DFT results

## free-standing pentagonal PdS2 ML with Au on one Pd site
r2SCAN+rVV10 results
equilibrium charge state at midgap: 0.00 e

## free-standing GaTe monolayer with an O adatom
r2SCAN+rVV10 results
equilibrium charge state at midgap: 0.00 e

## N_Te/V_Te complex (vacancy on the opposite side of the layer) in free-standing monolayer 2H-MoTe2
HSE06 results
equilibrium charge state at midgap: 0.00 e
maximum stable defect charge q_max: 1 e
lowest accessible stable charge state q: -1 e

## N-site H substitutional in a freestanding hexagonal BN sheet
HSE06 results
equilibrium charge state at midgap: 0.00 e
maximum stable defect charge q_max: 1 e
lowest accessible stable charge state q: -1 e

## free-standing 2H-WTe2 monolayer with an adsorbed Ti atom
dielectric-dependent range-separated hybrid r2SCAN results
remark: a charge is only barely stable
equilibrium charge state at midgap: 0.00 e
maximum stable defect charge q_max: 2 e
lowest accessible stable charge state q: 0.00 e

## Ta_Mo in free-standing monolayer Janus 2H-MoSSe
dielectric-dependent range-separated hybrid r2SCAN results
equilibrium charge state at midgap: -1 e
maximum stable defect charge q_max: 1 e
lowest accessible stable charge state q: -1 e

## Mo_W with adjacent adsorbed H in monolayer 2H-WS2 without substrate
dielectric-dependent range-separated hybrid r2SCAN results
equilibrium charge state at midgap: 0.00 e
maximum stable defect charge q_max: 1 e
lowest accessible stable charge state q: -1 e

## V_Se–V_Se (adjacent, opposite faces) in free-standing 1T-ZrSe2 monolayer
rev-vdW-DF2 results
remark: a further charge may be stable
equilibrium charge state at midgap: 1 e

## 1T-PtSe2 (monolayer, free-standing), defect: Ni adatom
dielectric-dependent range-separated hybrid r2SCAN results
equilibrium charge state at midgap: 0.00 e
maximum stable defect charge q_max: 1 e
lowest accessible stable charge state q: -1 e

## In substitutional at the Si site of freestanding single-layer MoSi2N4
rev-vdW-DF2 results
equilibrium charge state at midgap: -1 e

## OH on S's site in free-standing monolayer 2H-MoS2
r2SCAN+rVV10 results
equilibrium charge state at midgap: 1 e

## Ag_Sn defect in a free-standing 1T-SnS2 monolayer
HSE06 results
equilibrium charge state at midgap: 0.00 e
maximum stable defect charge q_max: 1 e
lowest accessible stable charge state q: -1 e

## Fe-for-W substitution in a freestanding 2H-phase WSe2 monolayer
rev-vdW-DF2 results
equilibrium charge state at midgap: 0.00 e

## an adatom of Bi on free-standing monolayer 1T-HfSe2
HSE06 results
equilibrium charge state at midgap: 1 e
maximum stable defect charge q_max: 2 e
lowest accessible stable charge state q: 0.00 e

## O substitutional at the Se site of freestanding single-layer GaSe
dielectric-dependent range-separated hybrid r2SCAN results
equilibrium charge state at midgap: 0.00 e
maximum stable defect charge q_max: 0.00 e
lowest accessible stable charge state q: -1 e

## free-standing puckered GeS ML with Sn at one Ge site
dielectric-dependent range-separated hybrid r2SCAN results
equilibrium charge state at midgap: 0.00 e
q of the only stable charge state: 0.00 e

## Al-for-Mo substitution in a freestanding 2H-phase MoSe2 monolayer
HSE06 results
remark: a charge is only barely stable
equilibrium charge state at midgap: 0.00 e
maximum stable defect charge q_max: 0.00 e
lowest accessible stable charge state q: -2 e

## free-standing pentagonal PdSe2 ML with Ag on one Pd site
HSE06 results
equilibrium charge state at midgap: 0.00 e
maximum stable defect charge q_max: 1 e
lowest accessible stable charge state q: -1 e

## free-standing InSe monolayer with an Na adatom
r2SCAN+rVV10 results
equilibrium charge state at midgap: 1 e